DFT results

formula & system & method & remark & charge state with minimum formation energy at the In0.5Ga0.5As VBM [e] & q (E_F at In0.5Ga0.5As CBM) [e] \\
\hline
Ga on As's site near the interface of Al2O3 on In0.5Ga0.5As(110) & 5.1 Å into the In0.5Ga0.5As from interface 1, the upper (110) face of In0.5Ga0.5As against Al2O3, at a site bonded to 2 Ga + 2 In & TASK & one site in one model; shallow levels aren't counted & 0.00 & -2 \\